According to transition-state theory on r2SCAN+rVV10, the reaction [C2H5S]* + Mo(CO)6 → [C2H5S]Mo(CO)5* + CO at a full inhibitor layer of ethanethiol (bound by EtSH → C2H5S* + ½ H2; 5.9 per nm²), less one molecule per cell, on Mo(110) (clean surface) (1.54 nm² slab cell, gas phase at 10 Pa) (remark: not checked against measurements; from a constrained structure, not a true saddle; the separated products may be too high; with estimated vibrations) has a base-10 logarithm of the per-site net rate in s⁻¹ at 150 °C, assuming no competing reactions of -10.1, a base-10 logarithm of the per-site net rate in s⁻¹ at 250 °C, assuming no competing reactions of -8.6 and a base-10 logarithm of the per-site net rate in s⁻¹ at 350 °C, assuming no competing reactions of -7.5.

According to r2SCAN+rVV10, the etch step (*O)3SiF + HCl(g) → (*O)2SiClF + *OH (HCl breaking the Si-O back bond) on a-SiO2 with 4.1 OH/nm² (site with one Si atom initially bonded to one F (1.59 Å) and three O (1.60, 1.63, 1.63 Å), 1.45 nm² surface cell) (remark: one patch of a glass that a learned potential made; one site of one small amorphous model; the reference surface relaxed to a lower form; the surface is metastable, as it has a lower form) has a product-state length of the new Si-Cl bond of 2.04 Å and a product-state length of the new O-H bond of 0.96 Å.

At the ωB97X-D3(BJ) level, the gas-phase oxidative addition RhCp + CH3CH2I → Rh(C2H5)CpI shows a ΔS of reaction at 1 bar and 298 K of -184.3 J/(mol K) and a vibrational zero-point term in ΔrH of 5.4 kJ/mol.

At the HSE06 (relaxed in HSE06) level, self-trapped holes (a peroxide at charge +2) in amorphous InGaZnO4 (on atoms within a few Å of an O site at the top of the valence band, originally bonded to Zn at 1.87 Å, Zn at 1.90 Å, In at 2.06 Å) (remark: a learned potential made the glass; not checked against measurements, and a related check on crystals missed; one site in one model) shows a (2+/0) CTL below the CBM of 1.95 eV and a (2+/0) CTL above the VBM of 0.68 eV.

At the one-shot HSE06 on r2SCAN+rVV10 orbitals and geometries level, a slab model of the monoclinic HfO2 (-111) surface (P21/c, free-standing, 6 cation layers) (bare, doped with 2 N for O and 1 O vacancy per 44 Å² cell, dopants in the outermost cation layer) (remark: not checked against measurements) shows an E_sol (NH3 in, H2O out) of 2.560 eV per N.

At the r²SCAN level, volume diffusion of Sb in fcc Cu (remark: this method missed its lab check) shows an energy of substitutional Sb above the most favourable Sb configuration there of 0.00 eV and an energy difference between the substitutional Sb–vacancy pair on Cu sites and the most stable state of Sb there of 0.73 eV.

According to r2SCAN with HSE06 band edges, Bi on Al's site in InAl7N8 (space group Cm) (an ordered alloy, on the 2a site with 4 N neighbours at a mean 1.91 Å, with the pure elements as reservoirs) (remark: not checked against measurements) has a defect formation energy E^f for a mid-gap Fermi level of 6.88 eV and a preferred defect charge q with the electron chemical potential at mid-gap of 0.00 e.

At the r2SCAN+rVV10 level, AbA/CaC/AcA/CbC/BcB-stacked 5-layer MoS2 (site letters run upward through the stack, cations lowercase and anions uppercase) (remark: not checked against measurements) shows a conduction band edge at a fraction 0.53 of the path from Γ to K with respect to the vacuum level above the slab of -4.448 eV, a fraction of the CBM state localized on layer 1 from the bottom of 8 %, a fraction of the CBM state localized on layer 2 from the bottom of 32 %, a fraction of the CBM state localized on layer 3 from the bottom of 38 %, a fraction of the CBM state localized on layer 4 from the bottom of 17 % and a fraction of the CBM state localized on layer 5 from the bottom of 5 %.

At the r2SCAN+rVV10 level, the reaction Ge2H6(g) + H* → GeH3* + GeH4(g) (exchange with a surface group; the molecule's Ge atom gives one of its own H atoms to the leaving group, and takes the surface's) at a surface Si atom on H-covered Si(111) (1.15 nm² cell) (remark: not checked against measurements) shows a binding energy before reaction (negative if bound) of -0.20 eV, a reaction energy after desorption of the gaseous product, relative to the separated reactants of -0.17 eV, a reaction energy ΔE, separated reactants → adsorbed products (before desorption) of -0.32 eV and a desorption energy of the gas-phase product of 0.15 eV.

At the transition-state theory on HSE06//r2SCAN+rVV10 with r2SCAN+rVV10's prefactor level, one adsorbed Cu atom on the bare (110) surface of InP (remark: the same calculation in r2SCAN+rVV10 missed its lab check on barriers; the prefactor is assumed, and may be tenfold off) shows a per-path rate constant for hopping in the lowest-barrier direction at 25 °C of 42000 s⁻¹, a per-path rate constant for hopping in the lowest-barrier direction at 100 °C of 1.4e+06 s⁻¹, a per-path rate constant for hopping in the lowest-barrier direction at 250 °C of 8.1e+07 s⁻¹ and a per-path rate constant for hopping in the lowest-barrier direction at 400 °C of 7.6e+08 s⁻¹.

At the r²SCAN level, a Ga atom (bonded to 4 O; 3.74 Å from the defect) at an O vacancy (charge +2; the missing O was bonded to 1 Ga and 2 Zn; nearest metals Ga at 1.8 Å, Zn at 2.6 Å, Zn at 3.0 Å, Zn at 3.3 Å and Zn at 3.5 Å) in amorphous indium gallium zinc oxide with an atomic ratio of In:Ga:Zn = 1:3:6 (remark: such values missed their lab check; a learned potential made the glass; includes a lasting rearrangement of the glass; the sign means little, as η is near 1) shows a nuclear quadrupole coupling constant C_Q of ⁷¹Ga of 13.9 MHz and an electric field gradient asymmetry parameter of 0.95.

According to r2SCAN molecular dynamics, the recoil ejection of Si from the surface of bare Si0.5Ge0.5(100), with buckled dimers (p(2×2)) (kick 25° from the outward normal at a random open azimuth to the Si atom, which has 3 Si-Ge bonds to the surface and lies 0.88 Å below the highest atom, 1.22 nm² cell at 0 K, one trajectory after a recoil of 6.818 eV) has a local magnetic moment in the atomic spheres of the Si at 93.01 fs of 0.54 Bohr magnetons and a local magnetic moment in the atomic spheres of the Si at 118.68 fs of 0.56 Bohr magnetons.

According to r2SCAN ΔSCF on r2SCAN+rVV10 geometries, a C atom (in C2H6N; bonded to 3 H and N; one of 2 alike) of the adsorbed product of the step SiMe3(NMe2) → SiMe3* + NMe2* on clean GaN(10-10) (adsorbate coverage of 1.01 per nm²) (remark: not checked against measurements; the product may have lower forms) has a ΔBE(C 1s) vs. C bonded to 3 H and 1 N in Me3SiNMe2(g) of -1.28 eV, an initial-state contribution to ΔEB(C 1s), referenced to the C site with one N and 3 H neighbors in (CH3)3SiN(CH3)2(g) of 0.22 eV and a screening part of the carbon 1s core-level shift measured from C with 3 H and one N as bonded neighbours in SiMe3(NMe2) vapour of -1.50 eV.

According to r²SCAN, an N dangling bond (backed by two Si and one Ga) near the interface of Si3N4 on the polar faces of GaN (1.3 Å into the amorphous Si3N4 from interface 1, the Ga face, (0001), of GaN against Si3N4, total charge 0, reaction: N-H + H′2 → N-H′ + HH′) (remark: one path at one site in one model; an end point may not be fully relaxed; more than one step, with one saddle converged; the path dips below its end; only H's modes are counted; not checked against measurements) has a zero-point energy of the transition state minus that of the reactant state, with hydrogen of -0.138 eV, a ZPE correction to the forward barrier (D) of -0.098 eV, a ΔZPE‡_rev (H) of -0.137 eV, a change in reverse barrier height due to zero-point energy, D case of -0.097 eV, a zero-point energy of the products minus that of the reactants, with hydrogen of 0.000 eV and a reaction ZPE change, products minus reactants, with D of 0.000 eV.

At the LAK on r2SCAN geometries level, an H atom (neighbours Ga at 1.75 Å (which has 3 O); nearest O at 2.58 and 2.80 Å; H at 0.936 Å) at an O vacancy holding two H (charge +1; as H2; the missing O was bonded to 1 In and 2 Ga; nearest metals Ga at 1.9 Å, Ga at 2.2 Å, In at 2.4 Å, Ga at 3.3 Å and Ga at 3.6 Å) in amorphous indium gallium oxide with an atomic In:Ga ratio of 1:5 (remark: not checked against measurements; a learned potential made the glass; this form is never the stable one in HSE06) shows a Fermi contact term of the ¹H hyperfine interaction of 174 MHz, a ¹H hyperfine coupling tensor principal component (smallest in magnitude) of 154 MHz, a ¹H HFCC (intermediate-magnitude principal component) of 154 MHz and a ¹H hyperfine interaction along the principal axis of strongest coupling of 214 MHz.

At the r2SCAN-D4//ωB97X-D3(BJ) level, the gas-phase dissociative ionization e⁻ + HfCl3(NEtMe) → HfCl2(NEtMe) + Cl⁺ + 2 e⁻ (remark: not checked against measurements) shows a reaction threshold energy from thermochemistry at 0 K of 18.35 eV.